L12 AgPd3 was studied in rVV10 (remark: doubtful), where its mean magnitude of the group velocity on the Fermi surface equals 3.041 10⁵ m/s. The (100) surface of Al5NP3As (space group Imm2) (3.8 Å film) was studied in HSE06 hybrid DFT, where its ionization potential equals 5.76 eV. Pb7MgSe4S4 (space group Cm) was studied in PET-OMAD-S (machine-learned potential), where its bulk modulus K equals 48 GPa. a Pt2CoO6(11-20) slab (space group P-31m) (t_film = 10.2 Å) was studied in HSE06 hybrid DFT (remark: doubtful), where its E_vac − E_CBM equals 6.26 eV.